First-principles data

Within DFT-HSE06, Sr2Be3O5 [P321] is found to have a calculated min. direct gap of 5.00 eV.

LaRh2O6 [P-31m] was studied in DFT-r2SCAN, where its maximum local magnetic moment equals 0.68 Bohr magnetons, its net magnetization equals 0.00 T and its FM stabilisation energy against the most favourable competing order equals -3 meV per magnetic atom.

Experimentally, BiOI (P4/nmm) has a density of 7.922 g/cm³. Within DFT-PBE, BiOI [P4/nmm] is found to have a density of 6.92 g/cm3, an energy above the convex hull of competing phases of -28 meV atom⁻¹ and a crystal binding energy relative to isolated atoms of 3.28 eV per atom.

Within DFT-r2SCAN, GeP2 [Pnma] is found to have a density of 3.29 g/cm3 and a crystal binding energy relative to isolated atoms of 3.57 eV per atom.